At the WC level, In2Pt4YCa in #187 shows a density of states within about 0.2 eV of the Fermi level of 0.402 states/eV per atom.

According to DFT-PBEsol, Rb2HOCl in #11 (remark: without LO-TO splitting) has a highest zone-center phonon frequency of 3651 cm⁻¹.

According to DFT-PBEsol, SnAgPdHf in #216 (remark: without LO-TO splitting) has a highest zone-center phonon frequency of 137 cm⁻¹.

According to TM, MoWZrTa in #216 has a volume of 17.5 Å³ per atom.

According to HISS+SOC, NbTaGe in #69 has a density of states within about 0.2 eV of the Fermi level of 0.361 states/eV per atom.

At the DFT (r2SCAN) level, Al3In2Sb5 in #119 (remark: without LO-TO splitting) shows a highest zone-center phonon frequency of 326 cm⁻¹.

At the vdW-DF2 level, InNi2Ga in P4/mmm (remark: without LO-TO splitting) shows a highest zone-center phonon frequency of 163 cm⁻¹.

At the PET-MAD-S 1.6 (machine-learned potential) level, Al3AgTi in #156 shows a shear modulus (Hill average) of 44.58 GPa, a Young's modulus (Hill average) of 116.2 GPa, an elastic constant C11 of 161.1 GPa, an elastic constant C12 of 71.97 GPa, an elastic constant C13 of 59.13 GPa and an elastic constant C33 of 180.4 GPa.

According to hybrid DFT (HSE06), Ge4RuP4 in #1 (-3% equibiaxial strain in (001)) has a volume of 17.3 Å³ per atom.

According to vdW-DF-cx, SrLaPt2P2 in P-3m1 has a volume of 21.3 Å³ per atom.

At the LAK level, AlB4N3P2 in #160 shows a mean electron effective mass of 0.45 electron masses.

According to HISS, BaV2O6 in Pbam (on the lattice of BaNb2O6) has a lowest optical phonon at the zone centre (negative if imaginary) of -498.8 cm⁻¹.

At the HISS level, MgYScPd2 in I-4m2 shows a volume of 21.3 Å³ per atom.

According to DFT (r2SCAN), Rb2Ca2SbBi in #99 (+3% [100] uniaxial strain, lateral dimensions fixed) has an energy relative to the unstrained cell of 4.437 meV/atom and a uniaxial stress, positive in tension of 1.109 GPa.

According to LAK, NaLi2Zr3Rh3Sn3 in Imm2 has a theoretical band gap of 1.51 eV.

According to DFT (r2SCAN), Au2HfSr in #123 has a volume of 23.1 Å³ per atom.

At the DFT-PBEsol level, Ba4CaBi2O2 in P4/mmm shows a volume of 31.4 Å³ per atom.

At the MACE-MPA-0 (machine-learned potential) level, Be2SrP2 in #139 shows a shear modulus (Hill average) of 26.41 GPa, a Young's modulus (Hill average) of 69.87 GPa, an elastic constant C11 of 172.5 GPa, an elastic constant C12 of 4.14 GPa, an elastic constant C13 of 38.22 GPa and an elastic constant C33 of 94.43 GPa.

At the hybrid DFT (HSE06) level, Sc3MgO in #221 (remark: without LO-TO splitting) shows a highest zone-center phonon frequency of 408 cm⁻¹.

At the DFT (r2SCAN) level, Zn2AuBaSi in #107 shows a formation energy of -0.45 eV per atom.

At the hybrid DFT (HSE06) level, AlGaScN3 in #107 (at 2.5 gigapascals) shows a theoretical band gap of 1.96 eV.

At the rSCAN level, RhVMo2 in #123 (with the lattice vectors of Ta2VRh) shows a density of states within about 0.2 eV of the Fermi level of 1.118 states/eV per atom and a mean Fermi velocity of 2.923 10⁵ m/s.

At the DFT (r2SCAN) level, AgScS2 in #156 shows a lowest optical phonon at the zone centre (negative if imaginary) of 46.26 cm⁻¹, a mean electronic relative permittivity of 7.340, a long-wavelength refractive index (mean over directions) of 2.709 and a birefringence (extraordinary less ordinary index) of 0.073.

According to r2SCAN+D3(BJ), InCu2Y2 in #71 has a theoretical band gap of 0.00 eV.

According to DFT (r2SCAN), InSc5N6 in #164 has a volume of 11.7 Å³ per atom.

Measurements on unstrained MgSiO3 (enstatite, Pbca) find a band gap of 8.8 eV (300 K, normal-incidence specular reflectance). According to TM, post-perovskite MgSiO3 (+3.38% [010]/[100] shear strain) has a theoretical band gap of 5.17 eV.

At the vdW-DF-cx level, InZnY2 in #123 shows an elastic Debye temperature of 273.4 K.

According to MS-PBEl, TaNb3Au2 in Amm2 (on the lattice of TaMo3Au2) has a theoretical band gap of 0.00 eV.

According to DFT-PBEsol, Cs3Ag3P2 in R-3m has a formation energy of -0.33 eV per atom.

At the DFT-PBEsol level, PdFe2Nb2Ti in #107 shows a formation energy of -0.26 eV per atom.

According to r2SCAN+D3(BJ), Hf4N4At3Br in Fmm2 has a mean electron effective mass of 0.43 electron masses.

According to DFT-PBEsol, NbBiO4 in #8 has a lowest optical phonon at the zone centre (negative if imaginary) of 95.34 cm⁻¹, a mean electronic relative permittivity of 5.474 and a long-wavelength refractive index (mean over directions) of 2.340.